DFT results

## RuAl in Pm-3m, free-standing 1.9 nm thick (110) film, thickness: 9 atomic layers, adsorbate: F (ordered, top side only), coverage: 7.9 atoms/nm²
RPBE on rescaled r2SCAN geometries results
remark: not checked against measurements
E_ads per F atom (vs. ½ F2, negative = exothermic, ZPE excluded): -3.27 eV

## Rh in Fm-3m, free-standing 1.1 nm thick (111) film, thickness: 5 atomic layers, adsorbate: F (ordered, top side only), coverage: 8 atoms/nm²
RPBE on rescaled r2SCAN geometries results
remark: not checked against measurements
E_ads per F atom (vs. ½ F2, negative = exothermic, ZPE excluded): -2.16 eV

## MoSi2 in I4/mmm, free-standing 1.13 nm thick (110) film, thickness: 5 atomic layers, adsorbate: F (ordered, top side only), coverage: 5.6 atoms/nm²
r2SCAN meta-GGA results
remark: not checked against measurements
E_ads per F atom (vs. ½ F2, negative = exothermic, ZPE excluded): -3.75 eV

## TiSi2 in Fddd, free-standing 1.07 nm thick (001) film, a < b < c setting, 5 atomic planes, ordered F adatoms on the top face, coverage 5.1 nm⁻²
RPBE on rescaled r2SCAN geometries results
remark: not checked against measurements
E_ads per F atom (vs. ½ F2, negative = exothermic, ZPE excluded): -4.25 eV

## Al in Fm-3m, free-standing 0.69 nm thick (111) film, thickness: 3 atomic layers, adsorbate: F (ordered, top side only), coverage: 7.3 atoms/nm²
r2SCAN meta-GGA results
remark: not checked against measurements; partly reconstructed from the ideal cut
E_ads per F atom (vs. ½ F2, negative = exothermic, ZPE excluded): -4.27 eV

## CoSi2 in Fm-3m, free-standing 3.07 nm thick (111) film, 30 atomic planes, both surfaces ending in Si 0.77 Å above the adjacent Co plane as cut, ordered F overlayer adsorbed on the upper surface at a coverage of 8.2 atoms nm⁻²
PBEsol on rescaled r2SCAN geometries results
remark: not checked against measurements
E_ads per F atom (vs. ½ F2, negative = exothermic, ZPE excluded): -3.88 eV